First-principles data

With r²SCAN on r²SCAN+rVV10 geometries, we obtain for a surface Si atom (bonded to 4 O; 1.0 Å below the surface's top heavy atom; one of 4 alike) of α-cristobalite SiO2(101) with 4.9 Si-H per nm² a ground-state Bader charge of Si of 3.23 e and a q_Bader(Si) with the core hole (hole charge included) of 3.52 e.
With r²SCAN on r²SCAN+rVV10 geometries, we obtain for a surface Si atom (bonded to 3 Co and 3 Si, and to O of the adsorbate; 0.1 Å below the adsorbate-free surface's top heavy atom) beside reacted acetic acid (split into C2H3O (on Co and Si) and OH (on Si)) on bare CoSi2(111), ending in a Si-Co-Si trilayer (coverage 0.91 per nm²) (remark: other products may be lower) a ground-state Bader charge of Si of 1.13 e and a q_Bader(Si) with the core hole (hole charge included) of 0.27 e.
Calculations on a Si atom (bonded to 4 F) of gaseous silicon tetrafluoride (SiF4) (isolated molecule) with r²SCAN on r²SCAN+rVV10 geometries yield a ground-state Bader charge of Si of 3.27 e and a q_Bader(Si) with the core hole (hole charge included) of 3.64 e.
With r²SCAN on r²SCAN+rVV10 geometries, we obtain for a surface Si atom (bonded to 3 Si, and to Cl of the adsorbate; 0.4 Å below the adsorbate-free surface's top heavy atom; one of 2 alike) beside intact adsorbed GaCl3 on p(2×2) asymmetric-dimer reconstruction of clean Si(100) (coverage 0.85 per nm²) (remark: partly dissociated, with a bond stretched by over 18%; at best metastable, as a reacted form is lower) a ground-state Bader charge of Si of 0.24 e, a q_Bader(Si) with the core hole (hole charge included) of -0.66 e and a CLS_max − CLS_min for Si 2p3/2 over like atoms (initial state) of 0.13 eV.
With r²SCAN, we obtain for Si(Zr)–F(O) in monoclinic O2Zr (charge +1, on the O site with 3 Zr at 2.05 to 2.16 Å, atom: Si with 5 O at 1.71 to 1.83 Å, part of the defect) a ground-state Bader charge of Si of 3.18 e.
Calculations on a Si atom (bonded to O and 3 C) of intact adsorbed SiMe3(OMe) on amorphous HfO2 with 6.7 OH per nm² (coverage 0.84 per nm²) with r²SCAN on r²SCAN+rVV10 geometries (remark: one small patch, and a learned potential made the glass) yield a ground-state Bader charge of Si of 2.90 e, a q_Bader(Si) with the core hole (hole charge included) of 2.14 e and an adsorbate's uptake of Bader electrons in response to core ionisation (overstates the charge transfer) of 0.10.
Calculations on F(C)–C(Si) in 4H-CSi (4H polytype, charge +3, on the Si site with 4 C at 1.88 to 1.89 Å and the C site with 4 Si at 1.88 to 1.90 Å, atom: Si with 3 C at 1.82 to 1.83 Å and 1 F at 1.95 Å, 2.0 Å from the defect) with r²SCAN yield a ground-state Bader charge of Si of 2.77 e and a Bader charge difference Δq of Si (defective minus pristine crystal) of 0.03 e.
With r²SCAN, we obtain for the point defect C(i) in β-N4Si3 (P63/m, hexagonal) (charge +2, atom: Si with 4 N at 1.70 to 1.96 Å and 1 C at 2.04 Å, 2.0 Å from the defect) a ground-state Bader charge of Si of 3.07 e and a Bader charge difference Δq of Si (defective minus pristine crystal) of -0.01 e.
With r²SCAN on r²SCAN+rVV10 geometries, we obtain for a Si atom (bonded to 2 H, and to 2 Ni of the surface) of intact adsorbed SiH4 on bare (110) face of NiAl (coverage 1.08 per nm²) (remark: partly dissociated, with a bond stretched by over 18%) a ground-state Bader charge of Si of 1.91 e, a q_Bader(Si) with the core hole (hole charge included) of 0.76 e and an adsorbate's uptake of Bader electrons in response to core ionisation (overstates the charge transfer) of 1.52.
With r²SCAN on r²SCAN+rVV10 geometries, we obtain for a Si atom (in SiH; bonded to H, and to 4 W of the surface) of reacted SiH2I2 (split into SiH2 (on W) and 2 × I (on W)) on bare W(110) (coverage 0.88 per nm²) (remark: other products may be lower) a ground-state Bader charge of Si of 0.76 e, a q_Bader(Si) with the core hole (hole charge included) of -0.11 e and an adsorbate's uptake of Bader electrons in response to core ionisation (overstates the charge transfer) of 1.54.
With r²SCAN on r²SCAN+rVV10 geometries, we obtain for a Si atom (bonded to 3 O and C) of gaseous trimethoxy(phenyl)silane (SiPh(OMe)3) (isolated molecule) a ground-state Bader charge of Si of 3.10 e and a q_Bader(Si) with the core hole (hole charge included) of 2.97 e.
With r²SCAN on r²SCAN+rVV10 geometries, we obtain for a Si atom (in C4H13N2Si; bonded to H and 2 N, and to O of the surface) of the adsorbed product of the step O-H* + SiH(NMe2)3 → O-SiH(NMe2)2* + HNMe2 on hydroxylated α-Al2O3(0001) surface with 15.3 bridging OH groups per nm² (coverage 0.73 per nm²) (remark: the product may have lower forms) a ground-state Bader charge of Si of 3.01 e, a q_Bader(Si) with the core hole (hole charge included) of 2.83 e and an adsorbate's uptake of Bader electrons in response to core ionisation (overstates the charge transfer) of 0.28.
Calculations on a Si atom (bonded to N and 3 C) of intact adsorbed SiMe3(NMe2) on bare Rh(111) slab (coverage 1.01 per nm²) with r²SCAN on r²SCAN+rVV10 geometries yield a ground-state Bader charge of Si of 2.84 e.
With r²SCAN, we obtain for Vac(O)–Si(Hf) in ordered Hf0.5Zr0.5O2 (Pc, monoclinic) (polar orthorhombic phase, Hf and Zr in alternate (001) planes, charge 0, on the O site with 2 Hf at 2.04 to 2.13 Å and 1 Zr at 2.17 Å, atom: Si with 3 O at 1.69 to 1.84 Å and 1 Hf at 2.92 Å, part of the defect) a ground-state Bader charge of Si of 1.79 e.
With r²SCAN, we obtain for the point defect Rh(Si) in zinc-blende Si0.5Ge0.5 (F-43m, cubic) (an ordered alloy, charge -1) (remark: metastable, as the same atoms form a lower defect) a Si Bader charge averaged over 2 atoms of the type with the lower signed value among 2 types 4.1 Å from the defect center of 0.32 e and an average Bader charge of 2 Si atoms 4.1 Å from the defect center (higher-valued of 2 types at that distance) of 0.42 e.
Calculations on a Si atom (bonded to O and 3 C) of intact adsorbed SiMe3(OMe) on 0.5 ML O(3-fold hollow)/Mo(110)-(2×1) (coverage 0.89 per nm²) with r²SCAN on r²SCAN+rVV10 geometries (remark: at best metastable, as a reacted form is lower; the hole is probably overscreened in this small cell) yield a q_Bader(Si) with the core hole (hole charge included) of 2.14 e and an adsorbate's uptake of Bader electrons in response to core ionisation (overstates the charge transfer) of 0.30.
Calculations on a Si atom (in C3H9Si; bonded to 3 C, and to Ir of the surface) of reacted SiHMe3 (split into C3H9Si (on Ir) and H (on Ir)) on bare Ir(111) slab (coverage 0.98 per nm²) with r²SCAN on r²SCAN+rVV10 geometries (remark: other products may be lower) yield a ground-state Bader charge of Si of 2.53 e, a q_Bader(Si) with the core hole (hole charge included) of 1.45 e and an adsorbate's uptake of Bader electrons in response to core ionisation (overstates the charge transfer) of 1.01.